First-principles data

| formula | symmetry | theory | difference in energy of adsorption (H minus O) at the GGA-RPBE level [eV] |
|---|---|---|---|
| CaPt5As | R-3, rhombohedral | RPBE | -1.24 |